Formula, Symmetry, System, Functional, Result, measured
(10-10)-oriented Al2O3 surface, "P63/mmc, no. 194", 7.8 Å thin film, sX-LDA, theoretical band-gap energy 4.20 eV, "bulk Al2O3 (corundum, R-3c): band gap 9.1 eV (300 K, normal-incidence specular reflectance)"
Hf2InC MAX phase, -, "tantalum incorporated on the hafnium sublattice (Ta_Hf), doped with 25% tantalum", r²SCAN, average DOS within approximately ±0.4 eV of the Fermi level 0.301 states/eV per atom, -
Ni5GaSe8, I-4m2, "P substituting for Se (next to 1 Ga and 3 Ni), 1 in 16", AM05, average DOS within approximately ±0.4 eV of the Fermi level 0.629 states/eV per atom, -
Ca2GeTe3, Immm, -, PBE0, average volume per atom 30.7 A^3/atom, -
Sc2GaAl2N5, "R-3m, no. 166", "indium incorporated on the gallium sublattice (In_Ga), 1 of 4 replaced", HSE06, substitution energy E_sub 1.54 eV, -
BiSb5Te9, "P3m1, no. 156", "neutral tellurium vacancy defect (Vac_Te) (site 1 of 9), 45-atom supercell", r²SCAN+D3(BJ), theoretical electronic gap between occupied and empty levels 0.094 eV, -
Ru4Zn2GaGe, "P4/mmm, no. 123", -, r²SCAN, unit-cell edge length a 4.229 angstrom; c lattice constant 5.983 angstrom, -
FeGa, "R-3m, no. 166", -, HSE06, average DOS within approximately ±0.4 eV of the Fermi level 0.258 states/eV per atom; spin polarization ratio near the Fermi energy -52.89 %; maximum local spin moment 2.875 μ_B, -